Simulation summary

AM05 predicts that Sr2CoWS6 (Fm-3m) (at 8 GPa) (remark: doubtful) has an average DOS within approximately ±0.2 eV of the Fermi level of 0.449 states/eV per atom and a spin polarization near EF of 17.37 %.
PBEsol predicts that Ge1 Pd3 Ru3 Si2 (P-6) has an average DOS within approximately ±0.2 eV of the Fermi level of 0.947 states/eV per atom, a spin polarization near EF of -0.75 % and a largest local spin magnetic moment μ_spin of 0.076 μ_B.
rev-vdW-DF2 gives Al2 Ru1 (P4/mmm) an average DOS within approximately ±0.2 eV of the Fermi level of 0.352 states/eV per atom and an average Fermi velocity of 8.511 10⁵ m/s.
r2SCAN+D4 gives Ag2 Br1 Cl3 Hg2 (Pmm2) an average DOS within approximately ±0.2 eV of the Fermi level of 0.125 states/eV per atom.
optB88-vdW gives Cr2 Hf1 Mo4 Nb1 (P4/mmm) (remark: doubtful: the average over energy may be far from the value at the Fermi level itself, and can even change the other way) an average DOS within approximately ±0.2 eV of the Fermi level of 0.713 states/eV per atom.
WC predicts that N3 Ta2 Ti1 (P-6m2) (under 4 GPa) has an average DOS within approximately ±0.2 eV of the Fermi level of 0.404 states/eV per atom.
PBE predicts that copper scandium oxide (CuScO2) (P4/mmm) has an average DOS within approximately ±0.2 eV of the Fermi level of 0.311 states/eV per atom and an average Fermi velocity of 5.050 10⁵ m/s.
RPBE gives Cu1 Mg1 Se2 (R3m) (uniaxial strain ε = +2% along [0001]) an average DOS within approximately ±0.2 eV of the Fermi level of 0.712 states/eV per atom, an average Fermi velocity of 2.965 10⁵ m/s, a strain energy of 1.436 meV per atom and a uniaxial stress (+ tensile, − compressive) of 0.963 GPa.
LDA gives a sheet of TiSe2 an average DOS within approximately ±0.2 eV of the Fermi level of 0.294 states/eV per atom and an average in-plane Young's modulus Y2D of 66.82 N/m.
PBEsol predicts that YSc2N3 (I4/mmm) (-1.5% biaxial strain in the (110) plane) has an average DOS within approximately ±0.2 eV of the Fermi level of 0.028 states/eV per atom, a strain energy of 8.298 meV per atom and a mean biaxial stress (tension positive) of -7.193 GPa.
PW91 gives Co6 Nb1 Ta1 (P4/mmm) (uniaxial strain ε = +0.8% along [001]) an average DOS within approximately ±0.2 eV of the Fermi level of 1.058 states/eV per atom.
LDA gives Sb1 Te4 (P4/mcc) (at the lattice parameters of NbTe4) (remark: doubtful) an average DOS within approximately ±0.2 eV of the Fermi level of 0.713 states/eV per atom.
revPBE gives CuO (P42/mmc) (+1.5% biaxial strain in the (001) plane) an average DOS within approximately ±0.2 eV of the Fermi level of 0.562 states/eV per atom, an average Fermi velocity of 2.947 10⁵ m/s, a strain energy of 2.603 meV per atom and a mean biaxial stress (tension positive) of 2.623 GPa.
optB88-vdW gives CoAg (R-3m) an average DOS within approximately ±0.2 eV of the Fermi level of 1.122 states/eV per atom, an average Fermi velocity of 3.220 10⁵ m/s, a spin polarization near EF of -73.60 % and a largest local spin magnetic moment μ_spin of 1.733 μ_B.
r2SCAN predicts that Al3 Cu1 (Pm-3m) has an average DOS within approximately ±0.2 eV of the Fermi level of 0.342 states/eV per atom and an average Fermi velocity of 12.61 10⁵ m/s.
PBE predicts that Pt2 Sb2 Y1 (I4/mmm) has an average DOS within approximately ±0.2 eV of the Fermi level of 0.357 states/eV per atom.
PBE+D3(BJ) gives BiSbSeTe2 (Imm2) (+2.25% uniaxial strain along [100]) an average DOS within approximately ±0.2 eV of the Fermi level of 0.608 states/eV per atom.
PBE predicts that a 2D sheet of zirconium diselenide (ZrSe2) (at the lattice parameters of TiSe2) has an average DOS within approximately ±0.2 eV of the Fermi level of 0.233 states/eV per atom.
WC predicts that MoSi4C5 (P3m1) (+3% uniaxial strain along [0001]) has an average DOS within approximately ±0.2 eV of the Fermi level of 0.191 states/eV per atom.
In the lab, Fe0.6Ni0.4 (alloy, Fm-3m) shows an ordered moment of 2.44 μB (polycrystal, for Fe, 298 K, disordered, neutron scattering). PBE predicts that Fe3 Ni2 (C2/m) has an average DOS within approximately ±0.2 eV of the Fermi level of 0.974 states/eV per atom, a spin polarization near EF of -61.87 % and a largest local spin magnetic moment μ_spin of 2.512 μ_B.
PBEsol predicts that Nb1 W3 (Cmmm) has an average DOS within approximately ±0.2 eV of the Fermi level of 0.407 states/eV per atom.
r2SCAN predicts that Ni1 Ru1 (R-3m) has an average DOS within approximately ±0.2 eV of the Fermi level of 1.177 states/eV per atom and an average Fermi velocity of 4.081 10⁵ m/s.
rev-vdW-DF2 predicts that C1 Ge2 Si2 Sn1 (I-4m2) (remark: doubtful) has an average DOS within approximately ±0.2 eV of the Fermi level of 0.314 states/eV per atom.
r2SCAN gives Ag1 Th2 (I4/mcm) (at the lattice parameters of Th2Cu) an average DOS within approximately ±0.2 eV of the Fermi level of 0.991 states/eV per atom.